Computed values

crystal & symmetry & case & functional & remark & change in zinc 2p binding energy from its perfect-crystal value [eV] \\
\hline
monoclinic GaInO$_{4}$Zn & P2/m, No. 10 & silicon-oxygen pair ($\mathrm{Si_{Ga}}$–$\mathrm{O_{i}}$), Ga and Zn ordered in rows, charge +1, on the O site with 1 Ga at 1.94 Å and 3 In at 2.21 to 2.23 Å, atom: Zn with 5 O at 1.94 to 2.41 Å, 3.1 Å from the defect & HSE06 ΔSCF on r2SCAN geometries & such values missed their lab check, which had only other elements & 0.52 \\